DFT results

Formula	Method	Nearest-neighbor Al distance at the saddle point of the minimum-barrier hop [Å]	Adatom height at the transition state of the easiest hop, relative to the clean surface's outermost atom [Å]	Bader charge at the transition state for the most favourable hop [e]	Adatom spin moment magnitude (Hirshfeld) at the lowest-barrier hopping saddle point [Bohr magnetons]
lone Au ad-atom on Al(110)	r2SCAN+rVV10	2.47	0.94	-1.84	0.00